Calculated properties

crystal & symmetry & functional & volume [Å³/atom] \\
\hline
hexagonal Ga3Nb4 & P6/mmm, No. 191 & DFT (LDA) & 15.8 \\